Simulation summary

compound  system  theory  remark  result
gas-phase reaction BiF3 + NH3 → BiF2(NH2) + HF  -  PBE0-D3(BJ)  not checked against measurements  reaction enthalpy at 298 K 53.8 kJ/mol; ΔS of reaction at T = 298 K and p = 1 bar 13 J/(mol K)
gas-phase reaction Ru(cyclo[CHCHCHCHN])(EtCp) + Si(OH)4 → Ru(cyclo[CHCHCHCHN])(OSi(OH)3) + EtCpH  second reactant: a molecular model of a silanol, in a model with no Si-H; surface modeled: silica; EtCpH: 1-ethylcyclopentadiene  PBE0-D3(BJ)//ωB97X-D3(BJ)  not checked against measurements; the new group bends back onto the metal, which a surface may not allow  enthalpy of reaction at 298 K 237.1 kJ/mol
gas-phase reaction Rh(tfac)3 + H2 → RhH(tfac)2 + Htfac  tfac: trifluoroacetylacetonato  ωB97M-V//PBE0-D3(BJ)  not checked against measurements  reaction enthalpy at 298 K 65.8 kJ/mol; Gibbs energy change on reaction at 298 K and 1 bar 40 kJ/mol; Gibbs energy change on reaction at 500 K and 1 bar 21 kJ/mol; Gibbs energy change on reaction at 700 K and 1 bar 3 kJ/mol
the gas-phase reaction Ti(NEtMe)(OMe)3 → TiH(OMe)3 + MeN=CHMe  -  ωB97M(2)//PBE0-D3(BJ)  not checked against measurements  reaction enthalpy at 298 K 168.0 kJ/mol
gas-phase reaction Hf(N(CH3)2)3Cp → Hf(N(CH3)2)2(CH3N)Cp + CH3  -  ωB97M-V//PBE0-D3(BJ)  not checked against measurements  reaction enthalpy at 298 K 341.6 kJ/mol
bimolecular gas-phase exchange MoOF4 + AlI3 → MoOF3I + AlFI2  -  CCSD(T)//ωB97X-D3(BJ)  not checked against measurements  enthalpy of reaction at 298 K -17.8 kJ/mol
the gas-phase reaction Al(CH3)2Br → Al(CH3)2 + Br  -  CCSD(T)//PBE0-D3(BJ)  not checked against measurements  reaction enthalpy at 298 K 444.3 kJ/mol
gas-phase silylation reaction Al(CH3)3 + SiHCl3 → Al(SiCl3)(CH3)2 + CH4  -  ωB97M-V//ωB97X-D3(BJ)  not checked against measurements  enthalpy of reaction at 298 K -11.1 kJ/mol; ΔG of reaction at 100 °C and 1 bar -4.6 kJ/mol; ΔG of reaction at 200 °C and 1 bar -2.0 kJ/mol; ΔG of reaction at 300 °C and 1 bar 0.9 kJ/mol; ΔG of reaction at 400 °C and 1 bar 3.9 kJ/mol
the gas-phase reaction AlHBr2 → AlBr + HBr  -  RPBE//PBE0-D3(BJ)  the same calculation in ωB97M-V missed its lab check  reaction enthalpy at 298 K 184.9 kJ/mol
gas-phase reaction AlCl2(NHEt) → AlHCl2 + HN=CHMe  -  ωB97M-V//PBE0-D3(BJ)  not checked against measurements  reaction enthalpy at 298 K 178.9 kJ/mol; Gibbs energy change on reaction at 298 K and 1 bar 131 kJ/mol; Gibbs energy change on reaction at 500 K and 1 bar 97 kJ/mol; Gibbs energy change on reaction at 700 K and 1 bar 63 kJ/mol
bimolecular gas-phase exchange RuF5 + AlCl3 → RuClF4 + AlCl2F  -  PBE0-D3(BJ)//ωB97X-D3(BJ)  not checked against measurements  enthalpy of reaction at 298 K -84.4 kJ/mol
gas-phase reaction Ti(OMe)3(OiPr) → TiH(OMe)3 + Me2CO  -  r2SCAN-D4//PBE0-D3(BJ)  not checked against measurements  reaction enthalpy at 298 K 205.6 kJ/mol
gas-phase reaction WOCl → WO + Cl  -  ωB97M-V//PBE0-D3(BJ) in PySCF  spin-orbit coupling is treated only roughly; a ground state's spin is unsure  reaction enthalpy at 298 K 433.1 kJ/mol
gas-phase reaction Zn(C2H5)(hfac) → Zn + CH3CH2OC(CF3)CHC(CF3)O  hfac: hexafluoroacetylacetonate  r2SCAN-D4//PBE0-D3(BJ)  not checked against measurements  reaction enthalpy at 298 K 211.5 kJ/mol
the gas-phase reaction CH3CHNC(CH3)NC(CH2)CH3 → CH3CHNC(CH3)NH + CH2CCH2  -  RPBE//PBE0-D3(BJ)  not checked against measurements  reaction enthalpy at 298 K 101.1 kJ/mol
gas-phase oxidative addition Ru(CH3)Cp(CO) + HCl → RuH(CH3)CpCl(CO)  -  CCSD(T)//ωB97X-D3(BJ)  the same calculation in ωB97M-V missed its lab check on transition metals' reaction enthalpies; a species has a lower, rearranged form  enthalpy of reaction at 298 K -101.5 kJ/mol
gas-phase reaction Mo(iPrCp)2H2 + H2 → Mo(iPrCp)H3 + iPrCpH  -  PBE0-D3(BJ)  not checked against measurements; a ground state's spin is unsure  reaction enthalpy at 298 K 319.1 kJ/mol; ΔS of reaction at T = 298 K and p = 1 bar 128 J/(mol K)
the gas-phase reaction TiEt4 + NH3 → TiEt3(NH2) + C2H6  -  ωB97M(2)//PBE0-D3(BJ)  not checked against measurements  reaction enthalpy at 298 K -119.1 kJ/mol
the gas-phase reaction Si(NMe2)3(NEtMe) → Si(NHMe)(NMe2)3 + C2H4  -  PBE0-D3(BJ)  not checked against measurements  reaction enthalpy at 298 K 94.4 kJ/mol; ΔS of reaction at T = 298 K and p = 1 bar 177 J/(mol K)
gas-phase reaction Mo(EtCp)2H2 + H2 → Mo(EtCp)H3 + EtCpH  -  CCSD(T)//PBE0-D3(BJ)  not checked against measurements; a ground state's spin is unsure  reaction enthalpy at 298 K 353.2 kJ/mol
bimolecular gas-phase abstraction step H + MoCl5 → MoCl4 + HCl  -  CCSD(T)//ωB97X-D3(BJ)  the same calculation in ωB97M-V missed its lab check on transition metals' reaction enthalpies  enthalpy of reaction at 298 K -253.8 kJ/mol
gas-phase reaction Al(MeCp)Cl2 → AlCl2 + MeCp  -  PBE0-D3(BJ)  not checked against measurements  reaction enthalpy at 298 K 326.0 kJ/mol; molar reaction entropy at 298 K, 1 bar 195 J/(mol K)
gas-phase reaction Ru(CO)5 → Ru(CO)4 + CO  -  optB88-vdW//PBE0-D3(BJ)  the same calculation in ωB97M-V missed its lab check  reaction enthalpy at 298 K 127.4 kJ/mol
the gas-phase reaction SnH3(tBu) → SnH2 + isobutane  -  ωB97M(2)//PBE0-D3(BJ)  not checked against measurements  reaction enthalpy at 298 K 52.6 kJ/mol
gas-phase reaction CH3CH2SH + Si(OCH3)(OSiH3)3 → CH3OH + Si(OSiH3)3(SCH2CH3)  second reactant: a molecular model of a methoxy group; surface modeled: silica  ωB97M-V//ωB97X-D3(BJ)  not checked against measurements  enthalpy of reaction at 298 K 58.8 kJ/mol; ΔG of reaction at 100 °C and 1 bar 70.6 kJ/mol; ΔG of reaction at 200 °C and 1 bar 73.8 kJ/mol; ΔG of reaction at 300 °C and 1 bar 76.9 kJ/mol; ΔG of reaction at 400 °C and 1 bar 80.0 kJ/mol
the gas-phase reaction InH2(OMe) → InH + MeOH  -  PBE0-D3(BJ)  not checked against measurements  reaction enthalpy at 298 K 37.2 kJ/mol; ΔS of reaction at T = 298 K and p = 1 bar 129 J/(mol K)
gas-phase reaction cyclo[CH(SiCl3)CHCHCHCH] → cyclo[C(SiCl2)CHCHCHCH] + HCl  -  rev-vdW-DF2//PBE0-D3(BJ)  not checked against measurements  reaction enthalpy at 298 K 266.7 kJ/mol
bimolecular gas-phase exchange Ga(C2H5)3 + BH3 → GaH(C2H5)2 + BH2CH2CH3  -  ωB97M-V//ωB97X-D3(BJ)  not checked against measurements  enthalpy of reaction at 298 K -31.1 kJ/mol; ΔG of reaction at 100 °C and 1 bar -45.9 kJ/mol; ΔG of reaction at 200 °C and 1 bar -50.5 kJ/mol; ΔG of reaction at 300 °C and 1 bar -55.2 kJ/mol; ΔG of reaction at 400 °C and 1 bar -60.0 kJ/mol
gas-phase reaction SnH3(NH2) → SnH2 + NH3  -  PBE0-D3(BJ)  not checked against measurements  reaction enthalpy at 298 K 68.1 kJ/mol; ΔS of reaction at T = 298 K and p = 1 bar 132 J/(mol K)
gas-phase reaction SnCl3(NHiPr) → SnHCl3 + HN=CMe2  -  CCSD(T)//PBE0-D3(BJ)  not checked against measurements  reaction enthalpy at 298 K 91.0 kJ/mol
gas-phase reaction PH2(SiMe3) → PH + SiHMe3  -  PBE0-D3(BJ)  not checked against measurements  reaction enthalpy at 298 K 249.4 kJ/mol; ΔS of reaction at T = 298 K and p = 1 bar 136 J/(mol K)
the gas-phase reaction Ru(chd)(CO)2 + SiF(OH)(OSiH3)2 → RuH(OSiF(OSiH3)2)(chd)(CO)2  second reactant: a molecular model of a silanol beside a fluoride; surface modeled: silica; chd: 1,3-cyclohexadiene  PW6B95-D3(BJ)//ωB97X-D3(BJ)  not checked against measurements; the path may end in a higher isomer of the product  enthalpy of reaction at 298 K -36.6 kJ/mol